{"compound": "orthorhombic Gd2Os", "space_group": "Pnma", "method": "r2SCAN+rVV10", "formation energy from the elements [eV atom⁻¹]": -0.12}